According to PBE+D3(BJ), WTiSSe3 (P3m1) has a unit-cell edge length a of 3.314 Å, a lattice parameter c of 12.44 Å, a crystallographic density D_x of 7.025 g/cm^3, an average nearest-neighbor distance ⟨d_NN⟩ of 2.499 Å, a min. Se–1NN distance of 2.525 Å and a distance from Se to its farthest first-shell neighbor of 2.552 Å.